DFT results

The (10-10) face of Pd2Ca6Ge [P-62m] (film 6.7 angstroms in thickness) was studied in DFT-HSE06, where its work function equals 2.60 eV.
Within DFT-HSE06, the (100) surface of AuCu2Zn [I-4m2] (5.6 Å film) is found to have a work function of 4.42 eV.